First-principles data

compound, symmetry, theory, bulk modulus [GPa]
orthorhombic ordered K₀.₇₅Na₀.₂₅Cl, Cmmm, DFT (PBEsol), 20
tetragonal InPdCu₂Sn₈, I4/mmm, MACE-MPA-0 (machine-learned potential), 58
Pb6GeSn5, P3m1, PET-MAD-S 1.6 (machine-learned potential), 37
Ba6SrMg2Ca3, Imm2, DFT (r2SCAN), 12
hexagonal ordered RbCd₀.₅Zn₀.₅Bi, P6̄m2, DFT (PBEsol), 21
monoclinic Y₃Sc₂AlN₆, C2/m, MACE-MPA-0 (machine-learned potential), 182
cubic TiW₃, Fm3̄m, DFT (PBEsol), 267
TiWPtAl5, Pmm2, DFT (PBEsol), 150
SrMgAg5, I-4m2, DFT (PBEsol), 72
cubic ZrNiCu₄, F4̄3m, DFT (PBEsol), 170
tetragonal ordered CdSe₀.₁₂₅Te₀.₈₇₅, P4̄2m, Stillinger-Weber (force field), 44
tetragonal Rh₂PdSn, I4/mmm, DFT (PBEsol), 213